Calculated properties

With r²SCAN on HSE06 geometries, we obtain for the Sc_Hf–La_Hf complex in ordered Hf0.5Zr0.5O2 (space group Pc) (polar orthorhombic phase, Hf and Zr in alternate (001) planes, charge -1, spin 1/2, about C1 symmetry, nucleus: O with 2 Hf at 2.05 to 2.15 Å and 1 Zr at 2.15 Å, 4.55 Å from the atom with the most spin) (remark: this charge is never the stable one; in a test radical the isotropic part was over 25% off the all-electron value) an isotropic ¹⁷O hyperfine coupling a of -6.34 MHz and an axial ¹⁷O hyperfine coupling b (A∥ = a + 2b) of -5.92 MHz. With HSE06 hybrid DFT, we obtain for vanadium incorporated on the Al sublattice in alpha-aluminium oxide (charge -1, spin 3/2, about C3 symmetry, nucleus: O with 3 Al at 1.81 to 1.96 Å and 1 V at 2.08 Å, 2.08 Å from the atom with the most spin, mean of 3 alike) an isotropic ¹⁷O hyperfine coupling a of 0.91 MHz, an axial ¹⁷O hyperfine coupling b (A∥ = a + 2b) of 0.61 MHz, a quadrupole coupling eQVzz/h of ¹⁷O of 2.53 MHz, a field-gradient asymmetry η of 0.65, a net spin on the atom (in its Voronoi cell) of 0.035 electrons and a net p spin on the atom (in its PAW sphere) of 0.003 electrons. With DD-PBE0 on HSE06 geometries, we obtain for Tc incorporated on the Ga sublattice in β-Ga2O3 (charge +3, spin 1/2, on the Ga site with 4 O at a mean 1.84 Å, about Cs symmetry, nucleus: O with 1 Tc at 1.76 Å and 2 Ga at 1.97 to 2.23 Å, 1.76 Å from the atom with the most spin, mean of 2 alike) an isotropic ¹⁷O hyperfine coupling a of -2.03 MHz, an axial ¹⁷O hyperfine coupling b (A∥ = a + 2b) of -15.1 MHz, a quadrupole coupling eQVzz/h of ¹⁷O of -3.63 MHz and a net spin on the atom (in its Voronoi cell) of 0.068 electrons. Calculations on Nb on Hf's site next to Sn on Hf's site in monoclinic HfO2 (space group P21/c) (charge 0, spin 1/2, about C1 symmetry, nucleus: O with 3 Hf at 2.14 to 2.25 Å and 1 Sn at 2.21 Å, 4.0 Å from the atom with the most spin) with DD-PBE0 on HSE06 geometries yield an isotropic ¹⁷O hyperfine coupling a of -5.17 MHz, an axial ¹⁷O hyperfine coupling b (A∥ = a + 2b) of -0.78 MHz, a quadrupole coupling eQVzz/h of ¹⁷O of -2.06 MHz and a net spin on the atom (in its Voronoi cell) of 0.005 electrons. Calculations on Ti on Zr's site in monoclinic ZrO2 (space group P21/c) (charge -1, spin 1/2, about C1 symmetry, nucleus: O with 2 Zr at 2.01 to 2.12 Å and 1 Ti at 2.05 Å, 2.05 Å from the atom with the most spin) with PBEsol on HSE06 geometries yield an isotropic ¹⁷O hyperfine coupling a of 5.48 MHz, an axial ¹⁷O hyperfine coupling b (A∥ = a + 2b) of -1.49 MHz, a quadrupole coupling eQVzz/h of ¹⁷O of 0.67 MHz and a net spin on the atom (in its Voronoi cell) of 0.016 electrons. With PBEsol on HSE06 geometries, we obtain for the Na_i–Mg_Si complex in low quartz (silicon dioxide) (charge 0, spin 1/2, about C1 symmetry, nucleus: O with 2 Si at 1.62 Å, 4.82 Å from the atom with the most spin) an isotropic ¹⁷O hyperfine coupling a of -9.34 MHz, an axial ¹⁷O hyperfine coupling b (A∥ = a + 2b) of -3.39 MHz, a quadrupole coupling eQVzz/h of ¹⁷O of -4.96 MHz and a net spin on the atom (in its Voronoi cell) of 0.021 electrons. With PBEsol on HSE06 geometries, we obtain for the V_O–Al_Ge complex in α-quartz germanium oxide (charge 0, spin 1/2, about C1 symmetry, nucleus: O with 2 Ge at 1.73 to 1.77 Å, 1.77 Å from the atom with the most spin) an isotropic ¹⁷O hyperfine coupling a of -104 MHz, an axial ¹⁷O hyperfine coupling b (A∥ = a + 2b) of -12.6 MHz, a quadrupole coupling eQVzz/h of ¹⁷O of -7.79 MHz and a net spin on the atom (in its Voronoi cell) of 0.088 electrons.